When a pair of neutral Cd and La atoms in vacuum (pair energy minus the sum of the isolated-atom energies, lowest state found) is calculated with scalar-relativistic r2SCAN (remark: not checked against measurements; r2SCAN's free La atom has a configuration that isn't the lowest in CCSD(T)), the interaction energy at a separation of 3 Å is -0.448 eV.
When a pair of neutral Na and Ca atoms in vacuum (pair energy minus the sum of the isolated-atom energies, lowest state found) is calculated with scalar-relativistic r2SCAN (remark: not checked against measurements), the interaction energy at a separation of 0.4 Å is 1037.4 eV, the interaction energy at a separation of 0.45 Å is 762.1 eV, the interaction energy at a separation of 0.5 Å is 558.0 eV, the interaction energy at a separation of 0.6 Å is 315.0 eV, the interaction energy at a separation of 0.7 Å is 192.3 eV and the interaction energy at a separation of 0.8 Å is 126.2 eV.
When a pair of neutral Ti and Cs atoms in vacuum (pair energy minus the sum of the isolated-atom energies, lowest state found) is calculated with scalar-relativistic MP2 (remark: not checked against measurements; less sure, as one determinant describes the pair poorly), the interaction energy at a separation of 2.4 Å is 1.349 eV and the interaction energy at a separation of 2.6 Å is 0.850 eV.
When a pair of neutral I and Pt atoms in vacuum (pair energy minus the sum of the isolated-atom energies, lowest state found) is calculated with scalar-relativistic r2SCAN (remark: not checked against measurements), the interaction energy at a separation of 0.4 Å is 8803.6 eV, the interaction energy at a separation of 0.45 Å is 6136.6 eV, the interaction energy at a separation of 0.5 Å is 4432.9 eV, the interaction energy at a separation of 0.6 Å is 2478.7 eV, the interaction energy at a separation of 0.7 Å is 1432.1 eV and the interaction energy at a separation of 0.8 Å is 853.8 eV.
When an isolated pair of neutral Rb and Sr atoms (lowest electronic state found, relative to the separate atoms) is calculated with scalar-relativistic CCSD(T) (remark: not checked against measurements), the interaction energy at a separation of 2.6 Å is 2.532 eV, the interaction energy at a separation of 2.8 Å is 1.783 eV, the interaction energy at a separation of 3 Å is 1.235 eV, the interaction energy at a separation of 3.25 Å is 0.728 eV, the interaction energy at a separation of 3.5 Å is 0.375 eV and the interaction energy at a separation of 3.75 Å is 0.146 eV.
When a pair of neutral Zn and Cs atoms in vacuum (pair energy minus the sum of the isolated-atom energies, lowest state found) is calculated with scalar-relativistic CCSD(T) (remark: not checked against measurements), the interaction energy at a separation of 0.45 Å is 3274.2 eV, the interaction energy at a separation of 0.5 Å is 2352.4 eV, the interaction energy at a separation of 0.6 Å is 1312.5 eV, the interaction energy at a separation of 0.7 Å is 780.1 eV, the interaction energy at a separation of 0.8 Å is 472.7 eV and the interaction energy at a separation of 0.9 Å is 288.3 eV.
We ran scalar-relativistic ωB97M-V on a pair of neutral Na and Pt atoms in vacuum (pair energy minus the sum of the isolated-atom energies, lowest state found) (remark: not checked against measurements) and found that its interaction energy at a separation of 0.6 Å is 702.5 eV, its interaction energy at a separation of 0.7 Å is 412.0 eV and its interaction energy at a separation of 0.8 Å is 252.5 eV.
We ran scalar-relativistic r2SCAN on a pair of neutral H and Pt atoms in vacuum (pair energy minus the sum of the isolated-atom energies, lowest state found) (remark: not checked against measurements) and found that its interaction energy at a separation of 0.07 Å is 8432.1 eV, its interaction energy at a separation of 0.1 Å is 4796.6 eV, its interaction energy at a separation of 0.125 Å is 3276.6 eV, its interaction energy at a separation of 0.15 Å is 2338.5 eV, its interaction energy at a separation of 0.2 Å is 1295.8 eV and its interaction energy at a separation of 0.25 Å is 789.4 eV.